DFT results

## tetragonal americium silicide AmSi2 (space group I41/amd)
r2SCAN meta-GGA results
absorptive part of the interband relative permittivity at 3 eV: 11
absorptive part of the interband relative permittivity at 5 eV: 11

## monoclinic Ca2Ru2As2N (space group C2/m)
r2SCAN meta-GGA results
absorptive part of the interband relative permittivity at 3 eV: 11
absorptive part of the interband relative permittivity at 5 eV: 6.9

## tetragonal zirconium nickel boride ZrNi2B2 (space group I4/mmm)
r2SCAN meta-GGA results
absorptive part of the interband relative permittivity at 3 eV: 9.7
absorptive part of the interband relative permittivity at 5 eV: 8.6

## tetragonal Y-Mg-Ni compound Y9Mg5Ni4 (space group P4/mmm)
r2SCAN meta-GGA results
absorptive part of the interband relative permittivity at 3 eV: 11
absorptive part of the interband relative permittivity at 5 eV: 4.7

## orthorhombic Y-Pd-Ga compound Y6Pd2Ga (space group Immm)
r2SCAN meta-GGA results
absorptive part of the interband relative permittivity at 3 eV: 8.9
absorptive part of the interband relative permittivity at 5 eV: 6.6

## PdIrSe4 (space group P2/m)
r2SCAN+rVV10 results
absorptive part of the interband relative permittivity at 3 eV: 11
absorptive part of the interband relative permittivity at 5 eV: 6.2

## cubic Sc-Ru-Pd-In compound ScRuPdIn (space group F-43m)
r2SCAN meta-GGA results
absorptive part of the interband relative permittivity at 0.5 eV: 63
absorptive part of the interband relative permittivity at 0.75 eV: 59
absorptive part of the interband relative permittivity at 1 eV: 44
absorptive part of the interband relative permittivity at 1.25 eV: 29
absorptive part of the interband relative permittivity at 1.5 eV: 21
absorptive part of the interband relative permittivity at 2 eV: 14

## orthorhombic Gd-Cu-Tl compound Gd2Cu2Tl (space group Cmmm)
r2SCAN meta-GGA results
absorptive part of the interband relative permittivity at 0.5 eV: 54
absorptive part of the interband relative permittivity at 0.75 eV: 38
absorptive part of the interband relative permittivity at 1 eV: 29
absorptive part of the interband relative permittivity at 1.25 eV: 22
absorptive part of the interband relative permittivity at 1.5 eV: 15
absorptive part of the interband relative permittivity at 2 eV: 14

## tetragonal Pt-Zn-Sn compound Pt9Zn2Sn (space group P4/mmm)
r2SCAN meta-GGA results
absorptive part of the interband relative permittivity at 0.5 eV: 64
absorptive part of the interband relative permittivity at 0.75 eV: 32
absorptive part of the interband relative permittivity at 1 eV: 28
absorptive part of the interband relative permittivity at 1.25 eV: 25
absorptive part of the interband relative permittivity at 1.5 eV: 29
absorptive part of the interband relative permittivity at 2 eV: 40

## Nb4B3C2 (space group Cmcm)
r2SCAN meta-GGA results
absorptive part of the interband relative permittivity at 3 eV: 15
absorptive part of the interband relative permittivity at 5 eV: 12

## tetragonal UCuAsN (space group P4/nmm)
r2SCAN meta-GGA results
absorptive part of the interband relative permittivity at 3 eV: 10
absorptive part of the interband relative permittivity at 5 eV: 9.9

## tetragonal La-Mg compound La2Mg (space group I4/mmm)
r2SCAN meta-GGA results
absorptive part of the interband relative permittivity at 0.5 eV: 63
absorptive part of the interband relative permittivity at 0.75 eV: 49
absorptive part of the interband relative permittivity at 1 eV: 39
absorptive part of the interband relative permittivity at 1.25 eV: 28
absorptive part of the interband relative permittivity at 1.5 eV: 27
absorptive part of the interband relative permittivity at 2 eV: 22

## tetragonal Sr-Zn-In compound Sr4ZnIn3 (space group P4/mmm)
r2SCAN meta-GGA results
absorptive part of the interband relative permittivity at 0.5 eV: 56
absorptive part of the interband relative permittivity at 0.75 eV: 20
absorptive part of the interband relative permittivity at 1 eV: 17
absorptive part of the interband relative permittivity at 1.25 eV: 15
absorptive part of the interband relative permittivity at 1.5 eV: 15
absorptive part of the interband relative permittivity at 2 eV: 11

## monoclinic Sr-Cu-Sn compound Sr3Cu2Sn4 (space group C2/m)
r2SCAN meta-GGA results
absorptive part of the interband relative permittivity at 0.5 eV: 29
absorptive part of the interband relative permittivity at 0.75 eV: 19
absorptive part of the interband relative permittivity at 1 eV: 12
absorptive part of the interband relative permittivity at 1.25 eV: 9.3
absorptive part of the interband relative permittivity at 1.5 eV: 13
absorptive part of the interband relative permittivity at 2 eV: 15

## hexagonal Y-Ni-Ag-In compound Y3NiAg2In3 (space group P-62m)
r2SCAN meta-GGA results
absorptive part of the interband relative permittivity at 3 eV: 14
absorptive part of the interband relative permittivity at 5 eV: 6.5

## monoclinic Pd8SbAs2 (space group C2/m)
r2SCAN meta-GGA results
absorptive part of the interband relative permittivity at 0.5 eV: 62
absorptive part of the interband relative permittivity at 0.75 eV: 46
absorptive part of the interband relative permittivity at 1 eV: 32
absorptive part of the interband relative permittivity at 1.25 eV: 24
absorptive part of the interband relative permittivity at 1.5 eV: 20
absorptive part of the interband relative permittivity at 2 eV: 16

## trigonal Ca-Mg-Zn compound Ca2MgZn6 (space group P-3m1)
r2SCAN meta-GGA results
absorptive part of the interband relative permittivity at 3 eV: 5.5
absorptive part of the interband relative permittivity at 5 eV: 3.3

## orthorhombic Ti-Nb-Rh compound Ti3Nb2Rh (space group Cmmm)
r2SCAN meta-GGA results
absorptive part of the interband relative permittivity at 3 eV: 18
absorptive part of the interband relative permittivity at 5 eV: 9.9

## orthorhombic Ti-Ta-Sn compound Ti2TaSn (space group Cmcm)
r2SCAN meta-GGA results
absorptive part of the interband relative permittivity at 3 eV: 15
absorptive part of the interband relative permittivity at 5 eV: 10

## monoclinic Cu-Au-Ga-Al compound CuAu3GaAl (space group P21/m)
r2SCAN meta-GGA results
absorptive part of the interband relative permittivity at 3 eV: 10
absorptive part of the interband relative permittivity at 5 eV: 4.8

## monoclinic Ta6S
r2SCAN meta-GGA results
absorptive part of the interband relative permittivity at 0.5 eV: 79
absorptive part of the interband relative permittivity at 0.75 eV: 54
absorptive part of the interband relative permittivity at 1 eV: 42
absorptive part of the interband relative permittivity at 1.25 eV: 36
absorptive part of the interband relative permittivity at 1.5 eV: 31
absorptive part of the interband relative permittivity at 2 eV: 27

## tetragonal Ga-Al compound GaAl8 (space group I4/mmm)
r2SCAN meta-GGA results
absorptive part of the interband relative permittivity at 0.5 eV: 142
absorptive part of the interband relative permittivity at 0.75 eV: 83
absorptive part of the interband relative permittivity at 1 eV: 38
absorptive part of the interband relative permittivity at 1.25 eV: 22
absorptive part of the interband relative permittivity at 1.5 eV: 26
absorptive part of the interband relative permittivity at 2 eV: 32

## orthorhombic Ti-Ni-Al compound Ti2Ni3Al (space group Cmmm)
r2SCAN meta-GGA results
absorptive part of the interband relative permittivity at 3 eV: 23
absorptive part of the interband relative permittivity at 5 eV: 8.9

## tetragonal Sr-Sn compound SrSn3 (space group P4mm)
r2SCAN meta-GGA results
absorptive part of the interband relative permittivity at 3 eV: 11
absorptive part of the interband relative permittivity at 5 eV: 5.1

## tetragonal rubidium silver bromide RbAg2Br4 (space group P42/mmc)
r2SCAN+rVV10 results
absorptive part of the interband relative permittivity at 0.5 eV: 0.06
absorptive part of the interband relative permittivity at 0.75 eV: 0.00
absorptive part of the interband relative permittivity at 1 eV: 0.00
absorptive part of the interband relative permittivity at 1.25 eV: 0.01
absorptive part of the interband relative permittivity at 1.5 eV: 0.06
absorptive part of the interband relative permittivity at 2 eV: 2.6

## rhombohedral Mg-Hf-Zr-Ir compound MgHf2ZrIr4 (space group R-3m)
r2SCAN meta-GGA results
absorptive part of the interband relative permittivity at 0.5 eV: 48
absorptive part of the interband relative permittivity at 0.75 eV: 25
absorptive part of the interband relative permittivity at 1 eV: 19
absorptive part of the interband relative permittivity at 1.25 eV: 18
absorptive part of the interband relative permittivity at 1.5 eV: 19
absorptive part of the interband relative permittivity at 2 eV: 13

## orthorhombic Ba-La-Au compound BaLaAu10 (space group Pmmm)
r2SCAN meta-GGA results
absorptive part of the interband relative permittivity at 3 eV: 8.3
absorptive part of the interband relative permittivity at 5 eV: 6.0

## cubic Ag-In-Bi compound Ag4InBi (space group F-43m)
r2SCAN meta-GGA results
absorptive part of the interband relative permittivity at 3 eV: 11
absorptive part of the interband relative permittivity at 5 eV: 4.3

## Sr3YPd8 (space group R3m)
r2SCAN meta-GGA results
absorptive part of the interband relative permittivity at 0.5 eV: 27
absorptive part of the interband relative permittivity at 0.75 eV: 30
absorptive part of the interband relative permittivity at 1 eV: 31
absorptive part of the interband relative permittivity at 1.25 eV: 27
absorptive part of the interband relative permittivity at 1.5 eV: 25
absorptive part of the interband relative permittivity at 2 eV: 20

## Sc5PdIn4 (space group P4/mmm)
r2SCAN meta-GGA results
absorptive part of the interband relative permittivity at 0.5 eV: 43
absorptive part of the interband relative permittivity at 0.75 eV: 32
absorptive part of the interband relative permittivity at 1 eV: 26
absorptive part of the interband relative permittivity at 1.25 eV: 21
absorptive part of the interband relative permittivity at 1.5 eV: 16
absorptive part of the interband relative permittivity at 2 eV: 15

## cubic Rh-Zn compound RhZn6 (space group Fm-3m)
r2SCAN meta-GGA results
absorptive part of the interband relative permittivity at 3 eV: 18
absorptive part of the interband relative permittivity at 5 eV: 6.4

## tetragonal Sr-Ni-Pd-Sn compound SrNiPdSn2 (space group I-4m2)
r2SCAN meta-GGA results
absorptive part of the interband relative permittivity at 0.5 eV: 38
absorptive part of the interband relative permittivity at 0.75 eV: 21
absorptive part of the interband relative permittivity at 1 eV: 14
absorptive part of the interband relative permittivity at 1.25 eV: 11
absorptive part of the interband relative permittivity at 1.5 eV: 9.8
absorptive part of the interband relative permittivity at 2 eV: 11